Simulation summary

Crystal  System  Theory  Remark  Segregation energy from the film's middle (negative if favorable) [eV per N]
a free-standing (-111) film of 6 cation layers cut from monoclinic (P21/c) HfO2  bare, doped with 2 N for O and 1 O vacancy per 44 Å² cell, dopants in the second cation layer  r2SCAN on r2SCAN+rVV10 geometries  the same calculation in r2SCAN+rVV10 missed its lab check; includes a move of the O vacancy to the surface  -0.427
free-standing rutile (P42/mnm) SnO2(110) slab with 6 cation layers  2×1 surface cell, unpassivated, 2 N substituting O plus 1 O vacancy per 43 Å² cell, dopants in the outermost cation layer  r2SCAN on r2SCAN+rVV10 geometries  the same calculation in r2SCAN+rVV10 missed its lab check  -1.226